First-principles data

r2SCAN+rVV10 predicts that polar o-HfO₂ with 12.5% of the cations replaced by Te (stress-free, one quasi-random Hf28Te4O64 cell) has a Q_Bader(Te), mean of 2.48 e, a Q_Bader(Hf), mean of 2.73 e and a Q_Bader(O), mean of -1.35 e.